Calculated properties

Within r²SCAN, a near-interface V_O–H defect in the o-Hf0.5Zr0.5O2(100)/a-SiO2 stack (within orthorhombic-phase Hf0.5Zr0.5O2 at a distance of 1.8 Å from interface 2) (remark: one site in one model; the passivant doesn't stay bonded at the defect; its depth differs with its charge; not checked against measurements) is found to have a ΔE_pass vs. H2 molecules (exothermic < 0), EF at midgap of o-Hf0.5Zr0.5O2 of -0.62 eV.